{"formula": "triclinic AgBSe₂", "sg": "P-1", "xc": "PET-MAD-S 1.6+D3(BJ) (machine-learned potential)", "polycrystalline shear modulus in the Voigt-Reuss-Hill approximation [GPa]": 9.21, "isotropic Young's modulus in the Voigt–Reuss–Hill (VRH) scheme [GPa]": 23.34, "ν_H": 0.268}
{"formula": "KInSbH", "sg": "R3m", "xc": "HSE06", "average volume per atom [Å^3/atom]": 29.4}
{"formula": "tetragonal SnCd₃Se₄", "sg": "I-42m", "xc": "r²SCAN", "calculated bandgap energy [eV]": 1.24}
{"formula": "tetragonal VCo₃Si₅", "sg": "I-4m2", "case": "Pt incorporated on the Co sublattice (next to 8 Si), 1 in 12", "xc": "r2SCAN+rVV10", "electronic DOS in a window of about ±0.4 eV centered on the Fermi energy [states/eV per atom]": 0.297}
{"formula": "L12 Fe₃Ge", "case": "Ni incorporated on the Fe sublattice, 1 in 24", "xc": "PBEsol", "substitution energy E_sub [eV]": -0.19}
{"formula": "tetragonal Cu₃AuIn₈", "sg": "P422", "xc": "HSE06", "electronic DOS in a window of about ±0.4 eV centered on the Fermi energy [states/eV per atom]": 0.299, "enthalpy of mixing ΔH_mix from the I4/mcm end members AuIn₂ and CuIn₂ [meV per atom]": -6.513}
{"formula": "orthorhombic La₂Pd₃IrSn₄", "sg": "C222", "case": "Ni incorporated on the Pd sublattice (4-fold site), 1 in 9", "xc": "r²SCAN", "electronic DOS in a window of about ±0.4 eV centered on the Fermi energy [states/eV per atom]": 0.563}
{"formula": "Cu₂Sn₃", "case": "slab cut parallel to the (0001) plane, about 13 Å thick, with Sb for the outermost Sn", "xc": "PBEsol+SOC", "remark": "doubtful", "vacuum work function [eV]": 4.68}
{"formula": "CdIn4As4Se", "sg": "R3m", "case": "(11-20) surface, 6.5 Å film", "xc": "r²SCAN", "calculated bandgap energy [eV]": 0.89}
{"formula": "monoclinic Ba₄PdSeI₂", "sg": "P2/m", "case": "neutral Ba vacancy (next to 3 I, 1 Pd and 2 Se), 32-atom cell", "xc": "PBEsol", "electronic DOS in a window of about ±0.4 eV centered on the Fermi energy [states/eV per atom]": 0.650}
{"formula": "tetragonal Ta₂Se", "sg": "P4/nmm", "case": "Fe incorporated on the Ta sublattice (14-fold site), 1 in 16", "xc": "r2SCAN+D3(BJ)", "electronic DOS in a window of about ±0.4 eV centered on the Fermi energy [states/eV per atom]": 0.554, "spin polarisation near the Fermi level [%]": 3.37, "total spin moment per cell [μ_B]": 3.678, "largest atomic spin magnetic moment [μ_B]": 2.795}
{"formula": "TiGa₂", "case": "slab cut parallel to the (001) plane, about 12 Å thick, with Al for the outermost Ga", "xc": "PBEsol+DMFT", "largest local d moment surviving at long times in the paramagnet [μ_B]": 0.168, "maximum short-time (τ = 0) d-shell moment [μ_B]": 1.666, "mass enhancement m*/m": 1.171}